Q: What does DFT (r2SCAN) give for MgH2 [R3]?
A: The formation energy is -0.21 eV per atom.
As measured, MgH2 (rutile, P42/mnm) has a formation enthalpy of -75.3 kJ/mol.

Task: estimate the hybrid DFT (HSE06) result for Ca3PbS4 [Pmmm].
Answer: formation energy -1.87 eV per atom

Task: estimate the r²SCAN+rVV10 result for Li3InTe2I2 [P4/mmm].
Answer: formation energy -0.91 eV per atom

Task: estimate the r²SCAN+D4 result for CdB21N21 [P3].
Answer: formation energy -1.33 eV per atom

Q: What does r²SCAN+rVV10 give for MgCa2Li3As3 [R3m]?
A: The formation energy is -1.11 eV per atom.

Q: What does DFT (r2SCAN) give for PdLi2Sb [F-43m]?
A: The formation energy is -0.70 eV per atom.

Q: What does DFT (r2SCAN) give for Al2Ba2GeSi [P-6m2]?
A: The formation energy is -0.52 eV per atom.

Task: estimate the rev-vdW-DF2 result for InAgP2Se6 [R3].
Answer: formation energy -0.20 eV per atom

Task: estimate the r²SCAN+rVV10 result for Tl3SbS3 [R3m] (no spin).
Answer: formation energy -0.43 eV per atom

Task: estimate the r²SCAN+rVV10 result for Ac2Ni2Cl [P-6m2].
Answer: formation energy -0.96 eV per atom

Q: What does r²SCAN+rVV10 give for mercury(II) metavanadate (HgV2O6) [P-1]?
A: The formation energy is -2.07 eV per atom.

Task: estimate the DFT (r2SCAN) result for Ti4InN3 [P-6m2].
Answer: formation energy -1.56 eV per atom

Q: What does r²SCAN+D4 give for cuprous tetrachloroaluminate (CuAlCl4) [P-42c]?
A: The formation energy is -1.43 eV per atom.

Q: What does DFT (r2SCAN) give for LuNa4O2F3 [R-3m]?
A: The formation energy is -2.99 eV per atom.

Task: estimate the DFT-PBEsol result for BiPbZr6 [Pm-3].
Answer: formation energy -0.26 eV per atom

Q: What does DFT (r2SCAN) give for Pd3TlBiS2 [R-3m]?
A: The formation energy is -0.37 eV per atom.

Task: estimate the DFT (r2SCAN) result for Ca4IrN3 [P21/m].
Answer: formation energy -0.86 eV per atom

Q: What does DFT (r2SCAN) give for SrGaGe [P3m1]?
A: The formation energy is -0.62 eV per atom.

Task: estimate the DFT (r2SCAN) result for TiZrNiN2 [I4mm].
Answer: formation energy -1.46 eV per atom

Q: What does r²SCAN+rVV10 give for BeSrSi [P-6m2]?
A: The formation energy is -0.33 eV per atom.

Q: What does DFT (r2SCAN) give for Bi2Cd2Sr [P-3m1]?
A: The formation energy is -0.50 eV per atom.

Task: estimate the DFT (r2SCAN) result for Al4CaLi [F-43m].
Answer: formation energy -0.19 eV per atom

Task: estimate the DFT (r2SCAN) result for InAu2Sc [Fm-3m].
Answer: formation energy -0.69 eV per atom

Task: estimate the DFT (r2SCAN) result for Cs2Nb3ReO12 [R3m].
Answer: formation energy -2.58 eV per atom

Task: estimate the optB86b-vdW result for AuAgCl2 [C2/m].
Answer: formation energy -0.37 eV per atom

Q: What does DFT (r2SCAN) give for magnesium scandium sulfide (MgSc2S4) [P-3m1]?
A: The formation energy is -1.99 eV per atom.

Task: estimate the r²SCAN+rVV10 result for Na2SrSe2 [P-3m1].
Answer: formation energy -1.69 eV per atom

Task: estimate the DFT (r2SCAN) result for MgTi3N4 [R-3m].
Answer: formation energy -1.76 eV per atom

Q: What does hybrid DFT (HSE06) give for NiSr2LiN2 [Pmmm]?
A: The formation energy is -0.47 eV per atom.

Q: What does hybrid DFT (HSE06) give for BiK2CsF6 [Cmmm]?
A: The formation energy is -2.64 eV per atom.

Q: What does r²SCAN+rVV10 give for CuCaSi [P-6m2]?
A: The formation energy is -0.42 eV per atom.

Q: What does DFT (r2SCAN) give for Sm4O4Se3 [Amm2]?
A: The formation energy is -3.08 eV per atom.